a free-standing (010) film of 2 cation layers cut from non-polar orthorhombic (Pbcn) HfO2, indexed on a 4.9 × 5.7 × 5.2 Å cell, bare / r2SCAN+rVV10 (remark: not checked against measurements) / mean bond length in cation layer 1 (counted from the surface, mean of both faces) 2.028 Å
a free-standing (112) film of 8 cation layers cut from tetragonal (P42/nmc) ZrO2, indexed on a 3.6 × 3.6 × 5.2 Å cell, with 3 × (O replaced by 2 F) on each face per 37 Å² cell / r2SCAN+rVV10 (remark: not checked against measurements; it may have no barrier to the lower form; only metastable) / mean bond length in cation layer 1 (counted from the surface, mean of both faces) 2.061 Å / mean bond length in cation layer 2 (counted from the surface, mean of both faces) 2.142 Å / mean bond length in cation layer 3 (counted from the surface, mean of both faces) 2.179 Å / mean bond length in cation layer 4 (counted from the surface, mean of both faces) 2.131 Å
a free-standing (001) film of 3 cation layers cut from polar orthorhombic (Pca21) Hf0.5Zr0.5O2, polar axis c, Hf and Zr in alternate planes, 1×2 cell, with 1 × (O²⁻ added on the positive face and O²⁻ taken off on the negative face) per 53 Å² cell, faces named by its polarization as cut / r2SCAN+rVV10 (remark: not checked against measurements; the film left that phase as it relaxed, and what it became depends on the search) / mean bond length in cation layer 1 (counted from the polarization's positive face) 2.042 Å / mean bond length in cation layer 2 (counted from the polarization's positive face) 2.107 Å / mean bond length in cation layer 3 (counted from the polarization's positive face) 2.052 Å